Simulation summary

HfZn15Sn16Sb16P16 (space group P1); r2SCAN+rVV10; net magnetization: 0.00 μB per atom
Hg8Cd3PtTe8S4 (space group Cm); r2SCAN+rVV10; net magnetization: 0.00 μB per atom
NbSiSb (space group P4/nmm); PBEsol; net magnetization: 0.00 μB per atom
La12Ni23Rh36Be (space group P-6m2); r2SCAN; net magnetization: 0.00 μB per atom
Cu8Ga7MoO16 (space group P1, no. 1); r2SCAN (remark: the magnetic order is undecided); net magnetization: 0.07 μB per atom
Ba7Nb4MoO20 (space group P3m1, no. 156); r2SCAN; net magnetization: 0.00 μB per atom
MgNiO2 (space group R-3m, no. 166); r2SCAN+U; net magnetization: 0.00 μB per atom
La2O (space group P4/mmm); r2SCAN+rVV10; net magnetization: 0.00 μB per atom
In5As3S3 (space group Cm); r2SCAN; net magnetization: 0.00 μB per atom
Sc4Sb3S (space group Cmmm, no. 65); r2SCAN+rVV10; net magnetization: 0.00 μB per atom
Si2Te (space group I4/mmm, no. 139); r2SCAN; net magnetization: 0.00 μB per atom
YRuSn2 (space group Cmcm, no. 63); r2SCAN; net magnetization: 0.00 μB per atom
La3SiN (space group Pnma, no. 62); r2SCAN; net magnetization: 0.14 μB per atom
LiNi2Cu3 (space group R-3m); r2SCAN (remark: the magnetic order is undecided); net magnetization: 0.00 μB per atom
ScMgNi (space group Cmcm, no. 63); r2SCAN; net magnetization: 0.00 μB per atom
Ca7Cu16ZnS16 (space group C2); r2SCAN; net magnetization: 0.00 μB per atom
PtTeSe (space group P3m1, no. 156); r2SCAN+D4; net magnetization: 0.00 μB per atom
PdGeSb (space group Pbca, no. 61); r2SCAN; net magnetization: 0.00 μB per atom
La4Ti3O12 (space group R-3); r2SCAN0; net magnetization: 0.00 μB per atom
Zr5Te4 (space group I4/m, no. 87); r2SCAN; net magnetization: 0.00 μB per atom
InGa3Nb12O36 (space group Cm, no. 8); r2SCANh; net magnetization: 0.00 μB per atom
Mg2TeO5 (space group C2/c, no. 15); r2SCAN; net magnetization: 0.00 μB per atom
CaMg3Ag2 (space group P6/mmm, no. 191); r2SCAN; net magnetization: 0.00 μB per atom
tetragonal SrTiO3 (space group I4/mcm); HSE06; net magnetization: 0.00 μB per atom
Cr3B2 (space group P4/mbm, no. 127); PBEsol; net magnetization: 0.00 μB per atom
RbZnBr3 (space group P21); r2SCAN; net magnetization: 0.00 μB per atom
RbLa2CuW4O16 (space group P1, no. 1); HSE06; net magnetization: 0.00 μB per atom
Ag16Hg7PdGe8S32 (space group P1); r2SCANh (remark: the magnetic order is undecided); net magnetization: 0.03 μB per atom
Ag2AlBSe4 (space group I-4); r2SCAN+rVV10; net magnetization: 0.00 μB per atom
Fe3Sb2O4Br4 (space group Cmce, no. 64); r2SCAN+rVV10; net magnetization: 0.00 μB per atom
RbLiSnF6 (space group P-31c); r2SCAN+rVV10; net magnetization: 0.00 μB per atom
trivanadium pentoxide (space group P2/c, no. 13); r2SCANh; net magnetization: 0.62 μB per atom